Calculated properties

r²SCAN run on V2Ti3C5, (010) slab, about 8 Å thick, with tantalum in place of the outermost titanium finished: electronic DOS in a window of about ±0.2 eV centered on the Fermi energy = 0.392 states/eV per atom
GGA-PBEsol run on Co2PtNi2Al5, (101) film, about 8 Å thick (on the ordered crystal's own axes), with Si for the outermost Al finished: electronic DOS in a window of about ±0.2 eV centered on the Fermi energy = 0.680 states/eV per atom, spin polarisation in the vicinity of the Fermi level = -12.82 %, largest single-site spin moment (m_max) = 1.004 Bohr magnetons